First-principles data

r2SCAN gives cubic ZrPtPb (space group F-43m, no. 216) (remark: without LO-TO splitting) a highest-frequency Γ mode without LO–TO splitting of 173 1/cm.
PET-OMAD-S+D3(BJ) (machine-learned potential) predicts that cubic Cs2LiAlCl6 (space group Fm-3m, no. 225) (remark: without LO-TO splitting) has a highest-frequency Γ mode without LO–TO splitting of 346 1/cm.
r2SCAN predicts that rhombohedral BaCa3Ge8 (space group R32, no. 155) (ε_[0001] = -3%, uniaxial) (remark: without LO-TO splitting) has a highest-frequency Γ mode without LO–TO splitting of 251 1/cm.
HSE06+D3 gives monoclinic ScSeF (space group C2/m, no. 12) ((001) biaxial strain, ε = +2.25%) (remark: without LO-TO splitting) a highest-frequency Γ mode without LO–TO splitting of 372 1/cm.
r2SCAN gives tetragonal HfPtAu2 (space group P4/mmm, no. 123) (remark: without LO-TO splitting) a highest-frequency Γ mode without LO–TO splitting of 135 1/cm.
optB88-vdW predicts that orthorhombic CaYC4 (space group Cmmm, no. 65) (remark: without LO-TO splitting) has a highest-frequency Γ mode without LO–TO splitting of 1766 1/cm.
SevenNet-0 (machine-learned potential) gives rhombohedral Ti2IrAl3 (space group R-3m, no. 166) (remark: without LO-TO splitting) a highest-frequency Γ mode without LO–TO splitting of 474 1/cm.
SOGGA predicts that AgHg2AlSe4 (space group I-42m) (remark: without LO-TO splitting) has a highest-frequency Γ mode without LO–TO splitting of 340 1/cm.
PBEsol predicts that tetragonal Mg5CdZn2O8 (space group P4/mmm, no. 123) (at a pressure of 10 GPa) (remark: without LO-TO splitting) has a highest-frequency Γ mode without LO–TO splitting of 679 1/cm.
HSE12 gives rhombohedral YLiSTe (space group R-3m, no. 166) (remark: without LO-TO splitting) a highest-frequency Γ mode without LO–TO splitting of 325 1/cm.
PET-OMat-S (machine-learned potential) predicts that orthorhombic Ir3Ga2B (space group Pmm2, no. 25) (remark: without LO-TO splitting) has a highest-frequency Γ mode without LO–TO splitting of 604 1/cm.
HSE06 predicts that Hf2WAl3 (space group R-3m) (remark: without LO-TO splitting) has a highest-frequency Γ mode without LO–TO splitting of 488 1/cm.